First-principles data

According to DFT (r2SCAN), WAl$_{2}$ (space group I4/mmm, No. 139) has a formation energy per atom of 0.04 eV atom⁻¹.
According to DFT (r2SCAN), K$_{2}$Lu$_{3}$Zn$_{6}$Ge$_{4}$ (space group P$\bar{3}$m1, No. 164) has a smallest principal value of the plasma frequency tensor of 0.36 eV, an electron mean free path–resistivity product λρ_0 of 31.4 10⁻¹⁶ Ω m², a resistivity × electron MFP, best axis of 21.2 10⁻¹⁶ Ω m², a ρλ along the worst axis of 935.8 10⁻¹⁶ Ω m², a root mean square Fermi velocity of 4.90 10⁵ m/s and a plasma frequency anisotropy ω$_{p}$,mid/ω$_{p}$,min of 10.0.